[r²SCAN] YAuGa (space group Imm2): C11 = 197 GPa, C12 = 49.0 GPa, C13 = 85.3 GPa, C22 = 152 GPa, C23 = 55.3 GPa, C33 = 184 GPa
[r2SCAN+U] In2VO5 (space group Cmcm): electric field gradient Vzz at In = 10.3 ×10²¹ V/m², asymmetry parameter η of the In EFG tensor = 0.99, magnitude of the In quadrupole coupling constant = 192 MHz, position of the highest-frequency peak in the indium NQR spectrum = 29.3 MHz, electric field gradient Vzz at V = 12.2 ×10²¹ V/m², asymmetry parameter η of the V EFG tensor = 0.10
[r2SCAN+rVV10] C12H11Fe2NO8S2 (space group P-1): minimum hydrogen–carbon bond distance d_min = 1.09 Å, minimum carbon–oxygen bond distance d_min = 1.15 Å, minimum nitrogen–carbon bond distance d_min = 1.41 Å, minimum iron–carbon bond distance d_min = 1.76 Å, minimum carbon–sulfur bond distance d_min = 1.88 Å
[r2SCAN+rVV10 shifted to the HSE06 gap] KGa3Br8 (space group C2/m): b-axis refractive index at 589 nm = 1.88, n (λ = 589 nm, E at 35° to a) = 1.88, n(589 nm) at 37° from c = 1.94